DFT results

Crystal & Case & Theory & Remark & Result \\
\hline
near-interface Ga dangling bond with three N back-bonds at SiO2 on both polar faces of Al0.25Ga0.75N & 0.6 Å into the Al0.25Ga0.75N from interface 1, the metal face, (0001), of Al0.25Ga0.75N against SiO2, total charge 0, reaction: among the atoms of Ga-H + H′2, a step that breaks Ga-H and H-H and forms Ga-O and H-H & HISS & one path at one site in one model; a more direct path may be much lower; the H2 is bound to the site; not checked against measurements & forward reaction barrier 0.81 eV \\
an O vacancy near the interface of amorphous SiO2 on β-Ga2O3(-201) & 0.4 Å into the amorphous SiO2 from interface 1, total charge +2, reaction: H in the O vacancy + H on a nearby anion → the vacancy + H2 & HSE06 & one path at one site in one model; an end point may not be fully relaxed; more than one step, with one saddle converged; the reactants have a lower arrangement; not checked against measurements & forward reaction barrier 0.55 eV \\
three-Al-backed N dangling-bond trap near the Al2O3-on-Al0.25Ga0.75N(0001) interface & 1.1 Å into the Al0.25Ga0.75N from interface 2, the N face, (000-1), of Al0.25Ga0.75N against Al2O3, total charge 0, reaction: N-H + H′2 → N-H′ + HH′ & r2SCAN+rVV10 & one path at one site in one model; not checked against measurements & forward reaction barrier 1.97 eV; reverse reaction barrier 1.97 eV; reaction energy 0.00 eV \\
an O vacancy near the interface of HfSiO4 on Si(001) & 0.4 Å into the amorphous HfSiO4 from interface 1, the upper (001) face of Si against HfSiO4, total charge 0, reaction: the O vacancy + H2 → 2 H on its cations & RPBE & one path at one site in one model; not checked against measurements & forward reaction barrier 0.87 eV; reverse reaction barrier 0.90 eV; reaction energy -0.03 eV \\
near-interface V_O, monoclinic HfO2(001) on amorphous SiO2 & 2.2 Å into the amorphous SiO2 from interface 1, total charge 0, reaction: among the atoms of Si-Si + NH3, a step that breaks Si-Si and N-H and forms Hf-O, Hf-N, Hf-O, Si-O and Si-H & HISS & one path at one site in one model; a more direct path may be much lower; not checked against measurements & forward reaction barrier 0.97 eV; reverse reaction barrier 3.55 eV \\
oxygen vacancy (V_O) in the vicinity of the Al2O3/Si(001) interface & 0.5 Å into the amorphous Al2O3 from interface 2, the lower (001) face of Si against Al2O3, total charge +1, reaction: H in the O vacancy → the vacancy + H on a nearby anion & HISS & one path at one site in one model; not checked against measurements & forward reaction barrier 1.71 eV \\
an O vacancy near the interface of amorphous Al2O3 on ZnO(11-20) & 2.3 Å into the ZnO from interface 1, total charge +2, reaction: H in the O vacancy + H on a nearby anion → the vacancy + H2 & HSE06 & one path at one site in one model; the H2 is bound to the site; a doubtful saddle; no saddle lies above both ends; not checked against measurements & forward reaction barrier 1.22 eV \\
regular Si-O bond near the interface of SiO2 on the polar faces of 4H-SiC (model 3) & 0.2 Å into the amorphous SiO2 from interface 1, the Si face, (0001), of 4H-SiC against SiO2, total charge 0, reaction: Si-O + NH3 → Si-NH2 + H-O & r2SCAN & one path at one site in one model; the bonds that change differ from those named; not checked against measurements & forward reaction barrier 2.06 eV; reverse reaction barrier 1.08 eV; reaction energy 0.98 eV \\
As_2O≡Ga• centre near the interface of Al2O3 on cation-terminated In0.5Ga0.5As(001) & 0.5 Å into the In0.5Ga0.5As from interface 1, the upper cation-terminated (001) face of In0.5Ga0.5As against Al2O3, total charge 0, reaction: Ga-H + H2O → Ga-OH + H2 & HSE06 & one path at one site in one model; not checked against measurements & forward reaction barrier 1.19 eV \\
S vacancy near the interface of amorphous HfO2 on single-layer MoS2 & 1.5 Å into the monolayer MoS2 from interface 2, total charge 0, reaction: the S vacancy + H2 → 2 H on its cations & HSE06+D3(BJ) & one path at one site in one model; a lower spin state wasn't relaxed; not checked against measurements & forward reaction barrier 0.58 eV; reverse reaction barrier 1.07 eV \\
SiO2 on Si(001) (model 3) & Si dangling bond (backed by three Si, a centre of the Pb family) near the interface, 0.9 Å into the Si from interface 1, total charge 0, reaction: Si-H + HF → Si-F + H2 & HISS & one path at one site in one model; not checked against measurements & forward reaction barrier 1.77 eV \\
an O dangling bond (backed by one Si) near the interface of SiO2 on Si0.5Ge0.5(001) strained to Si & 5.3 Å into the amorphous SiO2 from interface 1, total charge 0, reaction: O-H + H′2 → O-H′ + HH′ & HISS & one path at one site in one model; the reactants have a lower arrangement; the same calculation in HSE06 missed its lab check & forward reaction barrier 3.02 eV \\
N dangling bond bonded to two Si, close to the interface of Si4O5N2 on (001) Si & 3.7 Å into the amorphous Si4O5N2 from interface 2, total charge +1, reaction: N-H → bare N + H on a nearby anion & HISS & one path at one site in one model; a carrier stays in the bands, so the reacting atoms have another charge; not checked against measurements & forward reaction barrier 3.16 eV \\
an N dangling bond (backed by two Si and one Ga) near the interface of Si3N4 on the polar faces of Al0.25Ga0.75N & 1.4 Å into the amorphous Si3N4 from interface 1, the metal face, (0001), of Al0.25Ga0.75N against Si3N4, total charge 0, reaction: N-H + H′2 → N-H′ + HH′ & HISS & one path at one site in one model; not checked against measurements & forward reaction barrier 1.97 eV; reverse reaction barrier 1.97 eV; reaction energy 0.00 eV \\
Ge dangling bond (O_3≡Ge•) near the nitrided GeO2/Ge(001) interface & 5.1 Å into the amorphous GeO2 from interface 1, total charge 0, reaction: Ge• + H2O → Ge-OH + H & r2SCAN+rVV10 & one path at one site in one model; the released atom ends up bonded, not free; not checked against measurements & forward reaction barrier 1.60 eV; reverse reaction barrier 1.49 eV; reaction energy 0.11 eV \\
Si_2O≡Si dangling bond near the Si(001)/HfO2 interface & 0.6 Å into the Si from interface 2, the lower (001) face of Si against HfO2, total charge 0, reaction: among the atoms of Si• + HF, a step that breaks Hf-F and O-Hf and forms Si-F & RPBE & one path at one site in one model; a more direct path may be much lower; the reactants have a lower arrangement; not checked against measurements & forward reaction barrier 0.47 eV \\
vacant O site near the interface of SiO2 on both polar faces of GaN & 2.8 Å into the amorphous SiO2 from interface 2, the N face, (000-1), of GaN against SiO2, total charge 0, reaction: Si-Si + H2 → Si-H + H-Si & HSE06 & one path at one site in one model; not checked against measurements & forward reaction barrier 1.11 eV; reverse reaction barrier 2.87 eV; reaction energy -1.76 eV \\
Si dangling bond back-bonded to three C atoms near the Al2O3/4H-SiC(0001) interface & 0.9 Å into the 4H-SiC from interface 1, the Si face, (0001), of 4H-SiC against Al2O3, total charge 0, reaction: Si-H + H′2 → Si-H′ + HH′ & r2SCAN & one path at one site in one model; the same calculation in HSE06 missed its lab check & forward reaction barrier 1.83 eV; reverse reaction barrier 1.83 eV; reaction energy 0.01 eV \\
N dangling bond (backed by two Si) near the interface of Si3N4 on the polar faces of GaN & 2.7 Å into the amorphous Si3N4 from interface 1, the Ga face, (0001), of GaN against Si3N4, total charge 0, reaction: N-H + H′2 → N-H′ + HH′ & r2SCAN & one path at one site in one model; only one step of a longer route, starting from an intermediate; not checked against measurements & forward reaction barrier 1.27 eV; reaction energy 0.00 eV \\